Calculated properties

## MgAg₆Cl₈ in Fm3̄m, #225, (110)-plane biaxial strain: +0.8%
GFN1-xTB (tight binding) results
volume per atom: 22.3 Å^3/atom

## Mn₄TiSnO₈ in I4̄m2, #119
PBE+U results
volume per atom: 12.4 Å^3/atom

## Li₂CrSe₂ in P4̄m2, #115
GGA-PBEsol results
volume per atom: 20.4 Å^3/atom

## CdSnMgO₃ in Pmm2, #25, at 12 GPa
r²SCAN results
volume per atom: 12.2 Å^3/atom